Computed values

According to r²SCAN+rVV10, an unsupported 6-cation-layer (001) slab cleaved from ferroelectric o-HfO₂ (Pca21) (polar c direction, ε_∥ = +3% (biaxial), both faces bare, their signs taken from the polarization as cut) (remark: not checked against measurements; the film left that phase as it relaxed, and what it became depends on the search) has a cation layer 1 effective coordination number (layers numbered from the +P face) of 5.1, a cation layer 2 effective coordination number (layers numbered from the +P face) of 6.6, a cation layer 3 effective coordination number (layers numbered from the +P face) of 6.7, a cation layer 4 effective coordination number (layers numbered from the +P face) of 6.7, a cation layer 5 effective coordination number (layers numbered from the +P face) of 6.6 and a cation layer 6 effective coordination number (layers numbered from the +P face) of 5.1.

At the r²SCAN+rVV10 level, an unsupported 6-cation-layer (100) slab cleaved from ferroelectric o-ZrO₂ (Pca21) (polar axis [001], F-substituted surfaces, 2 O per 26 Å² on each face exchanged for 2 F apiece) (remark: not checked against measurements) shows a CN_eff (cation layer 1 from the surface, two-face average) of 6.5, a CN_eff (cation layer 2 from the surface, two-face average) of 6.8 and a CN_eff (cation layer 3 from the surface, two-face average) of 6.8.

According to r²SCAN+rVV10, an unsupported 6-cation-layer (100) slab cleaved from ferroelectric o-Hf₀.₅Zr₀.₅O₂ (Pca21) (polar along c, Hf and Zr ordered in alternate layers, after adsorption of 3 H₂O on each face of the 26 Å² cell) (remark: not checked against measurements) has a cation layer 1 effective coordination number (layers numbered from the +P face) of 6.6, a cation layer 2 effective coordination number (layers numbered from the +P face) of 6.7, a cation layer 3 effective coordination number (layers numbered from the +P face) of 6.8, a cation layer 4 effective coordination number (layers numbered from the +P face) of 6.8, a cation layer 5 effective coordination number (layers numbered from the +P face) of 6.8 and a cation layer 6 effective coordination number (layers numbered from the +P face) of 6.8.